Computed values

Calculations on neutral Al on the Ni site (AlNi) in MgPtNiAl intermetallic [F-43m, no. 216] (supercell of 32 atoms) with HSE06 yield a density of states within about 0.4 eV of the Fermi level of 0.340 states/eV per atom.